Computed values

When tetragonal HfZr2N3 in I4/mmm (uniaxially strained by -0.8% along [001]) is calculated with GGA-PBEsol, the length of lattice vector a is 3.210 Å, the c-axis length is 13.49 Å, the theoretical density is 9.624 g/cm3, the average nearest-neighbor distance ⟨d_NN⟩ is 2.232 Å, the shortest Hf–X distance (X in the first shell) is 2.195 Å and the d_max from Hf to its first coordination shell is 2.270 Å.
When tetragonal divanadium hydride (V2H) in I41/amd ((001) in-plane biaxial strain of -3%) is calculated with r²SCAN, the atomic volume is 9 A^3/atom.
When hexagonal titanium dioxide (TiO2) in P6222 is calculated with GGA-PBE, the calculated lowest direct band-gap energy E_dir is 3.398 eV. As measured, TiO2 (anatase, I41/amd) has a smallest direct gap of 3.5 eV.
We ran GGA-PBEsol on trigonal Mo7RuN8 in P-3m1 and found that its length of lattice vector a is 2.831 Å, its c-axis length is 22.52 Å, its theoretical density is 9.399 g/cm3, its average nearest-neighbor distance ⟨d_NN⟩ is 2.136 Å, its shortest Ru–X distance (X in the first shell) is 2.204 Å and its d_max from Ru to its first coordination shell is 2.204 Å.